DFT results

| formula | case | theory | length of the new silicon–fluorine bond in the reaction product [Å] | length of the new nitrogen–hydrogen bond in the reaction product [Å] |
|---|---|---|---|---|
| β-Si3N4(0001) with a mixed termination of 6.0 NH2 nm⁻² and 6.0 NH nm⁻² | etch step (*N)2(*NH)SiCl + HF(g) → (*N)(*NH)SiClF + *NH (HF breaking the Si-N back bond (to *N)), lateral cell size: 1.50 nm² | r2SCAN+rVV10 | 1.60 | 1.01 |